diamond-cubic Ge in Fd-3m, Sn on Ge's site next to a vacancy of Ge, net spin 1 μB at charge -1 and 0 μB at charge -2 by HSE06 (remark: it has rearranged away from the named sites; depends on the cell's size; such barriers missed their lab check, and real ones can be far lower) => Marcus capture barrier (electron capture at charge -1) 2.20 eV, Marcus capture barrier (hole capture at charge -2) 1.18 eV
α-quartz silicon(IV) oxide, point defect Cuᵢ, total spin moment of 1 μB in the 0 charge state and 0 μB in the -1 charge state, with a metastable structure in the 0 charge state by HISS (remark: one charge is never the lowest (negative U); such barriers missed their lab check, and real ones can be far lower) => Marcus capture barrier (electron capture at charge 0) 1.96 eV, Marcus capture barrier (hole capture at charge -1) 2.16 eV
β-trisilicon tetranitride in #176, point defect Zn_Si, N↑ − N↓ equivalent to 1 μB at q = +1 and 2 μB at q = 0 by r2SCAN (remark: the spin is unsure; a lower electronic state was found; one vibration describes it poorly; other motions may carry the capture; the carrier changes its orbital on the way; one charge would lose its carrier to a band; from an extrapolated curve; such barriers missed their lab check, and real ones can be far lower) => Marcus capture barrier (electron capture at charge +1) 0.11 eV
monoclinic hafnium(IV) oxide in #14, point defect S_O, O site with Hf coordination number 3 and average bond distance 2.08 Å, supercell moment 0 μB for charge +8, 1 μB for charge +7 by HSE06 (remark: it has rearranged away from the named sites; the same atoms are lower as another defect; one charge is never the lowest (negative U); an unsure charge correction; the carrier changes its orbital on the way; one vibration describes it poorly; such barriers missed their lab check, and real ones can be far lower) => Marcus capture barrier (electron capture at charge +8) 0.21 eV